monoclinic NiCr2S4 (space group C2/m) / r²SCAN / calculated band gap 0.22 eV
tetragonal Ra2BeF6 (space group I4/mmm) / r2SCAN0 / calculated band gap 10.44 eV
rhombohedral NaAsTe2 (space group R-3m) / r²SCAN / calculated band gap 1.00 eV
orthorhombic BaNi2Sn2 (space group Cmcm) / r²SCAN / calculated band gap 0.00 eV
monoclinic BaPb2TeO6 (space group C2/m) / r2SCANh / calculated band gap 3.45 eV
triclinic BiAl4Se5 (space group P1) / r2SCAN+rVV10 / calculated band gap 0.74 eV
monoclinic FeMoO4(OH) (space group C2/c) / r2SCAN+U / calculated band gap 2.72 eV
monoclinic Cr2TiO8 (space group C2/m), without spin polarization / r²SCAN / calculated band gap 1.85 eV
SrTeO4 (space group Pbcn) / r2SCANh / calculated band gap 4.20 eV
monoclinic LuAcCl6 (space group C2) / HSE06 / calculated band gap 6.22 eV
tetragonal lithium calcium germanate (space group I-42m) / HSE06 / calculated band gap 6.20 eV
orthorhombic Li2CrHO2 (space group Imm2) / r²SCAN / calculated band gap 1.56 eV
orthorhombic Cu2HfCl4F2 (space group Fmmm) / HSE06 / calculated band gap 2.10 eV
monoclinic CsCrBr2Cl2 (space group C2/c) / PBE / calculated band gap 1.61 eV
orthorhombic MgCuAs (space group Pnma) / HSE06 / calculated band gap 0.14 eV
tetragonal Zn2GeTe4 (space group I-42m) / r2SCAN+rVV10 / calculated band gap 0.71 eV